Computed values

At the optB86b-vdW on r2SCAN geometries level, a Sb_O center in IrO2 (P4_2/mnm) (remark: not checked against measurements) shows an E_sol(Sb) vs. bulk Sb and O2 of 7.35 eV.